Simulation summary

GeNbTe in P4/nmm by r2SCAN+rVV10 → absorption of a small sphere in water (400 to 700 nm) 9.4 μm²/μm³, absorption of a small sphere in water (700 to 1350 nm) 5.6 μm²/μm³
Y6CuAl2 in P42/mnm by DFT-r2SCAN → absorption of a small sphere in water (400 to 700 nm) 22 μm²/μm³, absorption of a small sphere in water (700 to 1350 nm) 6.2 μm²/μm³